DFT results

* gas-phase reaction WOCl4(OMe2) → WOCl4 + Me2O: PBE0-D3(BJ) r(W-O), leaving ligand, reactant geometry 2.441 angstrom, Σ(Wiberg-Mayer bond orders) to the leaving ligand 0.17, relaxed force constant of the bond that breaks 44 N/m, Bader fragment charge of the leaving ligand before dissociation 0.04 e, electronic bond dissociation energy without fragment relaxation 89 kJ/mol
* Sc2RuIn (space group P4/mmm), (101) single crystal, in-plane transport perpendicular to [010], fully diffuse surface scattering (p = 0): r2SCAN + a Boltzmann size-effect model (remark: not checked against measurements; its bulk resistivity comes from a calculation that missed its lab check) resistivity of a 5 nm wide square wire at 295 K 35.3 μΩ-cm, resistivity of a 10 nm wide square wire at 295 K 22.7 μΩ-cm, resistivity of a 20 nm wide square wire at 295 K 16.4 μΩ-cm
* pair of neutral Ne and In atoms in vacuum, lowest-energy electronic solution found, vs. two non-interacting atoms: scalar-relativistic PBE0 (remark: not checked against measurements) interatomic potential at 1.8 Å 2.868 eV, interatomic potential at 2 Å 1.386 eV, interatomic potential at 2.2 Å 0.688 eV, interatomic potential at 2.4 Å 0.342 eV, interatomic potential at 2.6 Å 0.165 eV, interatomic potential at 2.8 Å 0.075 eV
* beta-silicon nitride (space group P63/m), point defect P(N), charge -1, spin 1/2, on the N site with 3 Si at a mean 1.74 Å, about C1 symmetry, nucleus: Si with 4 N at 1.71 to 1.73 Å, 4.77 Å from the atom with the most spin: DFT-HSE06 (remark: this charge is never the stable one; the isotropic part lacks core polarization) Si-29 contact hyperfine constant -72.1 MHz, axial spin-dipolar term b of the ²⁹Si A-tensor (A∥ = a_iso + 2b) -3.44 MHz
* AlH2F(ads) on Ir(111): detailed balance with unit sticking on rev-vdW-DF2 (remark: this method missed its lab check on binding energies; a bond is so stretched that an adsorbate may be little more than its pieces) common logarithm of the desorption rate coefficient k_des in s⁻¹ at 200 °C -25.2, common logarithm of the desorption rate coefficient k_des in s⁻¹ at 300 °C -17.9, common logarithm of the desorption rate coefficient k_des in s⁻¹ at 400 °C -12.8
* decomposition of chemisorbed or physisorbed Al(CH2CHCH2)I2 to surface-bound Al(CH2CHCH2)I and I on Al/Ni-terminated NiAl(110): RPBE//rev-vdW-DF2 (remark: a bond is so stretched that an adsorbate may be little more than its pieces) ETS − EIS, with the adsorbed reactant as initial state 0.13 eV
* gaseous CuCl(CNMe), name: chloro(methyl isocyanide)copper: ωB97X-D3(BJ) Cu partial atomic charge (Hirshfeld) 0.31 e, Cl partial atomic charge (Hirshfeld) -0.46 e, Hirshfeld charge on the methyl isocyanide ligand 0.15 e
* bare cobalt(0001), bis(cyclopentadienyl)cobalt adsorbed on a full inhibitor layer of acetylacetone (enol) (bound by Hacac → C5H7O2* + ½ H2; 2.7 per nm²), surface cell area 1.47 nm², p = 10 Pa: transition-state theory on r2SCAN+rVV10 (remark: not checked against measurements; with estimated vibrations) log₁₀ of the equilibrium fractional surface coverage of the undissociated molecule at 250 °C, reactions excluded -7.3
* H loss from cyclo[C(CHCH2)CHCHCHCH]* to the surface, giving cyclo[C(CCH2)CHCHCHCH]* + H*, on Al/Ir-terminated IrAl(110): harmonic transition-state theory on rev-vdW-DF2 (remark: this method missed its lab check on barriers) decadic logarithm of the forward rate coefficient in s⁻¹ at 200 °C 3.7, decadic logarithm of the forward rate coefficient in s⁻¹ at 300 °C 5.4, decadic logarithm of the forward rate coefficient in s⁻¹ at 400 °C 6.5, lg(k_rev/s⁻¹) at 300 °C, site-normalised, unit coverages 7.2
* clean TiN(100), reaction Zr(NMe2)4 → C8H23N4Zr* + H* (by C-H scission, on the surface's metal atoms; Zr(NMe2)4 = tetrakis(dimethylamido)zirconium) at a full inhibitor layer of acetic acid (bound by AcOH → C2H3O2* + ½ H2; 5.6 per nm²), supercell area of 1.78 nm²: optB88-vdW//r2SCAN+rVV10 (remark: not checked against measurements; from a constrained structure, not a true saddle) TS energy relative to separated reactants 2.34 eV, TS energy on the inhibited surface relative to that on the uninhibited surface, each at its best site 4.33 eV
* hydroxylated α-cristobalite SiO2(101) (single silanols, 4.9 OH/nm²), band of the antisymmetric C-H stretch of CH3 bonded to C (2 modes per cell) at the reacting site after the step O-H* + Si(nPr)Cl3 → O-Si(nPr)Cl2* + HCl, simulation cell of 1.6 nm²: r2SCAN+rVV10 (remark: not checked against measurements; the product may have lower forms) IR intensity per cell with the field normal to the surface 22 km/mol
* Sn-doped monoclinic ZrO2 (P21/c) with 3.12% of cation sites substituted, zero external stress, random alloy modelled by one Zr31SnO64 SQS: HSE06 on r2SCAN+rVV10 geometries (remark: not checked against measurements) calculated VBM–CBM gap (counting any defect levels) 5.11 eV
* clean GaN (10-10), reaction NH3(g) → NH2* + H* (dissociative adsorption; NH2 goes to the Al atom and H to the N atom) at two bonded surface atoms (bare Al and bare N), surface supercell of 1.32 nm²: HSE06-D3(BJ)//r2SCAN+rVV10 (remark: r2SCAN+rVV10 missed its lab check on barriers) activation energy from the adsorbed state 0.80 eV, transition state energy with respect to the isolated reactants -1.19 eV
* bare ruthenium(0001) versus amorphous SiO2, OH coverage 4.1 nm⁻², initial uptake of (2,4-dimethylpentadienyl)(ethylcyclopentadienyl)ruthenium after the inhibitor acetic acid (100 Pa; a full layer wherever it stays), gas-phase precursor at a pressure of 10 Pa: transition-state theory on rev-vdW-DF2//r2SCAN+rVV10 (no better than guessing on published processes) (remark: this method missed its lab check on sticking probabilities; first steps on ideal surfaces, not a film's selectivity; one patch of a glass that a learned potential made; the slab has a lower form; this approach missed its lab check on selectivity; uptake on Ru(0001) is rough; uptake on SiO2 is rough) log10[uptake rate on Ru(0001) / uptake rate on SiO2] at 150 °C -26.3
* gas-phase dissociative electron attachment e⁻ + Mg(iPr)Cl → Mg(iPr) + Cl⁻: CCSD(T)//ωB97X-D3(BJ) (remark: not checked against measurements) minimum energy thermochemically required for the reaction at 0 K 1.33 eV
* amorphous InGaO_x (In/Ga = 1/2), Ga atom (bonded to 4 O; 3.71 Å from the defect) at an O vacancy holding one H (charge +1; as H on metal; the missing O was bonded to 4 In; nearest metals In at 2.1 Å, In at 2.2 Å, In at 2.3 Å, Ga at 3.3 Å and In at 3.6 Å): DFT-r2SCAN (remark: such values missed their lab check; a learned potential made the glass) gallium-71 quadrupolar coupling C_Q 21.6 MHz, asymmetry parameter of the nuclear quadrupole interaction 0.43
* O vacancy near the amorphous HfO2/amorphous Al2O3 interface, 5.5 Å into the amorphous HfO2 from interface 1, total charge +2, reaction: H in the O vacancy + H on a nearby anion → the vacancy + H2: HISS + transition-state theory with a kT/h prefactor (remark: one path at one site in one model; the reactants have a lower arrangement; not checked against measurements) log10 of the forward rate constant (s⁻¹) from the ZPE-corrected barrier at 125 °C 9.9, log10 of the forward rate constant (s⁻¹) from the ZPE-corrected barrier at 400 °C 11.4
* gas-phase ion-pair formation e⁻ + MgEt2 → MgEt⁺ + C2H5⁻ + e⁻: PBE0-D3(BJ)//ωB97X-D3(BJ) (remark: not checked against measurements) minimum energy thermochemically required for the reaction at 0 K 9.05 eV
* titanium disilicide (TiSi2) (space group Fddd), freestanding (001) thin film (t = 2.34 nm), cell axes a, b, c in order of increasing length, number of atomic layers: 11: PBEsol on rescaled r2SCAN geometries (remark: not checked against measurements) energy per atom relative to the bulk crystal at 0 K 0.158 eV atom⁻¹, excess energy per unit nominal surface area at 0 K 2.14 J m-2
* Sn at the symmetric (10-11)[1-210] tilt GB in Ru (hcp), solute in place of Ru, solute density per area 1.52 nm⁻²: r2SCAN + Landauer transport (remark: this method missed its lab check on pure metals' clean boundaries; may not be converged) excess specific resistance relative to the clean boundary 0.216 fΩ m², specific resistance 0.501 fΩ m², mean electron reflectivity 44.9 %, Landauer G/A 0.8957 ×10¹⁵ S/m²
* substitutional Ti impurity at a lattice site 2.3 Å beneath the (111) surface of Pd: r2SCAN+rVV10 on rescaled rev-vdW-DF2 geometries (remark: the same calculation in rev-vdW-DF2 missed its lab check on pure metals) E_sub (Ti replacing Pd, solid Ti and Pd as references) -3.77 eV, impurity segregation energy, E(this site) − E(same site type 4.5 Å deep) -0.25 eV
* the reaction SiHCl* → SiCl* + H* on Si-terminated MnP-type RhSi(011) (axes b < a < c): harmonic transition-state theory on r2SCAN+rVV10//rev-vdW-DF2 (remark: the same calculation in rev-vdW-DF2 missed its lab check on barriers) decadic logarithm of the forward rate coefficient in s⁻¹ at 200 °C 8.0, decadic logarithm of the forward rate coefficient in s⁻¹ at 300 °C 8.9, decadic logarithm of the forward rate coefficient in s⁻¹ at 400 °C 9.5, lg(k_rev/s⁻¹) at 300 °C, site-normalised, unit coverages 9.4
* adsorbed TMA on the clean GaN (10-10) facet, coverage 1.01 per nm², reacted: split into AlCH3 (on Ga and N) and 2 × CH3 (on Ga), 2 Al-C bonds opened: HSE06-D3//r2SCAN+rVV10 (remark: not checked against measurements; counts from the monomer, though the vapour can be largely dimers; other products may be lower) reactive adsorption energy relative to the gas-phase molecule (negative = exothermic) -3.57 eV
* Mo3Al (space group Pm-3n), 0.2 at% Al above stoichiometry: PBEsol + transition-state theory with r2SCAN vibrations (remark: the same calculation in r2SCAN missed its lab check on diffusion in compounds; a lower path may exist) Arrhenius activation energy of the Al net-transport diffusion coefficient (not the tracer one) at 300 °C 5.52 eV, log10 of the mass-transport (non-tracer) diffusion coefficient of Al in cm²/s at 100 °C -76.9, log10 of the mass-transport (non-tracer) diffusion coefficient of Al in cm²/s at 300 °C -50.9, log10 of the mass-transport (non-tracer) diffusion coefficient of Al in cm²/s at 400 °C -43.7
* the reaction cyclo[CCCHCHCH]* → cyclo[CCCCHCH]* + H* on Al-terminated RuAl(100): optB88-vdW//rev-vdW-DF2 (remark: not checked against measurements) ΔEr (each adsorbed species calculated separately) 1.27 eV
* Mo adatom on free-standing monovacancy graphene (one C atom missing): r2SCAN+rVV10 (remark: this method missed its lab check) maximum binding energy over all sites, relative to the free atom (positive = bound) 7.02 eV, transition-state energy relative to the isolated atom, for passage through the sheet -2.63 eV, most favourable site energy per Mo atom relative to bulk Mo -1.03 eV, transition-state energy of through-layer migration, bulk molybdenum as reference 3.36 eV, energy of the most strongly bound site measured from the adatom state on the pristine sheet -6.72 eV, ETS for penetration vs. adatom on the pristine sheet -2.33 eV
* wurtzite GaN with Mg on 8.33% of the cation sites and Zr on 8.33% of the cation sites, (0001) film at -2% biaxial strain, one quasi-random Ga40Mg4Zr4N48 cell: DFT-PBEsol (remark: the same calculation in HSE06 missed its lab check) calculated VBM–CBM gap (counting any defect levels) 1.85 eV
* P21/c Hf0.5Zr0.5O2 with 12.5% of the cations replaced by Ga, charge-balanced by O vacancies at 3.12% site concentration, zero external stress, random alloy modelled by one Hf14Zr14Ga4O62 SQS: r2SCAN+rVV10 (remark: not checked against measurements) bulk modulus (Voigt–Reuss–Hill average) 203 GPa, shear modulus (Voigt–Reuss–Hill average) 89 GPa
* pair of neutral Li and Xe atoms in vacuum, energetically lowest electronic state obtained: scalar-relativistic r2SCAN E_HOMO at R = 0.1 Å -2.40 eV, E_HOMO at R = 0.125 Å -1.99 eV, E_HOMO at R = 0.15 Å -2.33 eV, E_HOMO at R = 0.2 Å -2.31 eV, E_HOMO at R = 0.25 Å -2.32 eV, E_HOMO at R = 0.3 Å -2.34 eV
* Cl-decorated Σ9 (114)[1-10] symmetric tilt grain boundary in fcc Cu, solute in place of Cu, solute density per area 0.92 nm⁻²: PBEsol + Landauer transport (remark: the same calculation in r2SCAN missed its lab check on pure metals' clean boundaries; a lower structure may exist; may not be converged; the boundary changed form in its last relaxation) excess specific resistance relative to the clean boundary 0.129 fΩ m², specific resistance 0.247 fΩ m², mean electron reflectivity 21.9 %, Landauer G/A 0.8864 ×10¹⁵ S/m²
* SiC (space group F-43m), recoiling C atom, bonded to 4 Si, 184-atom cell at 0 K, kicked along [0.75 0.4 1], 54° from pointing at a bonded neighbour, on a line that passes 1.0 Å from the C atom 2.9 Å ahead: r2SCAN molecular dynamics (remark: not checked against measurements; from the kinematics of one head-on collision with a free atom) lowest Xe ion impact energy that can deliver the threshold recoil for any residual damage 84.6 eV, electron beam energy threshold for any lasting displacement damage 127 keV
* an isolated pair of neutral V and Pb atoms, lowest electronic state found, relative to the separate atoms: scalar-relativistic ωB97M-V (remark: not checked against measurements) interatomic potential at 0.7 Å 777.4 eV, interatomic potential at 0.8 Å 465.3 eV, interatomic potential at 0.9 Å 292.2 eV